WReAlSi3 in No. 38 / r2SCAN / bulk elastic modulus 229 GPa
ordered Sr0.5Ca0.5Se in No. 166 / an optimally tuned hybrid (PBE-based, with a spin-orbit correction) / theoretical Eg^dir − Eg (optimally tuned hybrid) 0.90 eV